Calculated properties

| Formula | Symmetry | Method | N_4d(EF) of Zr in states/(eV·Zr atom) | N_3d(EF) of Zn in states/(eV·Zn atom) |
|---|---|---|---|---|
| Zr3Zn2 | C2/m | r²SCAN | 0.82 | 0.013 |